Simulation summary

monoclinic YSO (C2/m), Cm order with 54% unlike pairs by RPA@r2SCAN (remark: doubtful: it includes the strain energy of another functional's geometry) -> energy relative to the Cm order with 82% unlike pairs 262.9 meV/atom